First-principles data

Within BEEF-vdW, VTe₂ in P6₃mc is found to have a near-Fermi-level density of states (DOS, window half-width ≈ 0.2 eV) of 0.845 states/eV per atom, a near-EF spin polarization of 72.26 % and a largest atomic spin magnetic moment of 1.344 μ_B.
Within r2SCAN meta-GGA, Pb₄Po₃Te in Pm-3m is found to have a density ρ of 9.001 g cm⁻³, a mean nearest-neighbour (NN) spacing of 3.318 Å, a lattice parameter a of 6.635 Å and a ⟨dNN⟩ (Pb site, 6-fold coordination) of 3.318 Å.